{"compound": "SnAgY", "space_group": "P6₃mc", "system": "r2SCAN-relaxed structure", "method": "HSE06", "average Fermi velocity [×10⁵ m/s]": 6.26}
{"compound": "Au2HfAl", "space_group": "Fm-3m", "system": "r2SCAN structure", "method": "r2SCAN+SOC", "remark": "the lattice has imaginary phonons at 295 K in one or more functionals", "average Fermi velocity [×10⁵ m/s]": 9.44}
{"compound": "Ga₃Nb₂Hf₃", "space_group": "P6₃/mcm", "system": "r2SCAN-relaxed structure", "method": "PBEsol", "average Fermi velocity [×10⁵ m/s]": 3.88}
{"compound": "Pd₂SrAs₂", "space_group": "I4/mmm", "system": "r2SCAN-relaxed structure", "method": "LAK", "average Fermi velocity [×10⁵ m/s]": 7.10}
{"compound": "LiGe", "space_group": "I41/a", "system": "r2SCAN structure", "method": "HSE06", "remark": "its Fermi surface is small, so slight doping could change this greatly", "average Fermi velocity [×10⁵ m/s]": 3.99}
{"compound": "Sn₂K", "space_group": "P6₃/mmc", "system": "r2SCAN-relaxed structure", "method": "r2SCAN", "average Fermi velocity [×10⁵ m/s]": 8.82}
{"compound": "IrIn3", "space_group": "P42/mnm", "system": "r2SCAN structure", "method": "HSE06", "average Fermi velocity [×10⁵ m/s]": 5.68}
{"compound": "Ni2NbAl", "space_group": "Fm-3m", "system": "r2SCAN structure", "method": "PBEsol", "remark": "the lattice has imaginary phonons at 295 K in one or more functionals", "average Fermi velocity [×10⁵ m/s]": 3.65}
{"compound": "PdScGe", "space_group": "P6̄2m", "system": "r2SCAN-relaxed structure", "method": "LAK", "average Fermi velocity [×10⁵ m/s]": 4.28}
{"compound": "MgAg2Zn", "space_group": "Fm-3m", "system": "r2SCAN structure", "method": "HSE06", "average Fermi velocity [×10⁵ m/s]": 15.8}
{"compound": "ThCr2Si2-type Ir₂YSi₂", "system": "r2SCAN-relaxed structure", "method": "LAK", "average Fermi velocity [×10⁵ m/s]": 7.08}
{"compound": "CrTa₂B₂", "space_group": "P4/mbm", "system": "r2SCAN-relaxed structure", "method": "HSE06", "average Fermi velocity [×10⁵ m/s]": 4.28}
{"compound": "L21 AlZrPd₂", "system": "r2SCAN-relaxed structure", "method": "PBEsol", "remark": "the lattice has imaginary phonons at 295 K in one or more functionals", "average Fermi velocity [×10⁵ m/s]": 4.59}
{"compound": "Os3Sn7", "space_group": "Im-3m", "system": "r2SCAN structure", "method": "PBEsol", "average Fermi velocity [×10⁵ m/s]": 3.29}
{"compound": "In₃Te₄", "space_group": "R3̄m", "system": "r2SCAN-relaxed structure", "method": "r2SCAN+SOC", "remark": "without dispersion, so weakly bound layers or chains may lie too far apart", "average Fermi velocity [×10⁵ m/s]": 8.26}
{"compound": "dimagnesium plumbide (Mg₂Pb)", "space_group": "Pnma", "system": "at the r2SCAN equilibrium geometry, lattice constants ordered b < a < c", "method": "r2SCAN+SOC", "average Fermi velocity [×10⁵ m/s]": 7.24}
{"compound": "L21 AlScPd₂", "system": "r2SCAN-relaxed structure", "method": "r2SCAN+SOC", "remark": "the lattice has imaginary phonons at 295 K in one or more functionals", "average Fermi velocity [×10⁵ m/s]": 6.90}
{"compound": "Co₂YSi₂", "space_group": "I4/mmm", "system": "r2SCAN-relaxed structure", "method": "LAK", "average Fermi velocity [×10⁵ m/s]": 5.72}
{"compound": "Ru4Al3B2", "space_group": "P4/mmm", "system": "r2SCAN structure", "method": "HSE06", "average Fermi velocity [×10⁵ m/s]": 6.46}
{"compound": "delafossite platinum cobalt oxide", "system": "r2SCAN-relaxed structure", "method": "r2SCAN+SOC", "average Fermi velocity [×10⁵ m/s]": 9.79}
{"compound": "Ag₃Sb", "space_group": "Pmmn", "system": "crystal structure from r2SCAN, cell edges a, c, b in order of increasing length", "method": "r2SCAN+SOC", "average Fermi velocity [×10⁵ m/s]": 6.53}
{"compound": "SnAl₅Ba₅", "space_group": "P6̄m2", "system": "r2SCAN-relaxed structure", "method": "HSE06", "average Fermi velocity [×10⁵ m/s]": 5.86}
{"compound": "Ru₃LaB₂", "space_group": "P6/mmm", "system": "r2SCAN-relaxed structure", "method": "PBEsol", "average Fermi velocity [×10⁵ m/s]": 4.33}
{"compound": "Sn₂LaLi", "space_group": "Cmcm", "system": "r²SCAN meta-GGA geometry, axes labelled b, a, c from longest to shortest", "method": "r2SCAN+SOC", "average Fermi velocity [×10⁵ m/s]": 6.58}
{"compound": "V₃CAs", "space_group": "Cmcm", "system": "crystal structure from r2SCAN, cell edges a, c, b in order of increasing length", "method": "PBEsol", "average Fermi velocity [×10⁵ m/s]": 2.84}
{"compound": "rock-salt YS", "space_group": "Fm-3m", "system": "r2SCAN structure", "method": "HSE06", "average Fermi velocity [×10⁵ m/s]": 10.7}
{"compound": "CaBe2Ge2-type Pt₂LaGe₂", "system": "r2SCAN-relaxed structure", "method": "HSE06", "average Fermi velocity [×10⁵ m/s]": 6.90}
{"compound": "Sr2Pd", "space_group": "Pnma", "system": "r2SCAN structure, axes b < a < c", "method": "r2SCAN+SOC", "average Fermi velocity [×10⁵ m/s]": 4.04}
{"compound": "Y3SnC", "space_group": "Pm-3m", "system": "r2SCAN structure", "method": "r2SCAN+SOC", "average Fermi velocity [×10⁵ m/s]": 4.53}
{"compound": "LaPt4Ge12", "space_group": "Im-3", "system": "r2SCAN structure", "method": "HSE06", "average Fermi velocity [×10⁵ m/s]": 5.04}
{"compound": "Nb₂Te₃", "space_group": "C2/m", "system": "crystal structure from r²SCAN, cell edges b, c, a in order of increasing length", "method": "LAK", "remark": "without dispersion, so weakly bound layers or chains may lie too far apart", "average Fermi velocity [×10⁵ m/s]": 2.41}
{"compound": "Sc3GaC", "space_group": "Pm-3m", "system": "r2SCAN structure", "method": "PBEsol", "remark": "its Fermi surface is small, so slight doping could change this greatly", "average Fermi velocity [×10⁵ m/s]": 1.85}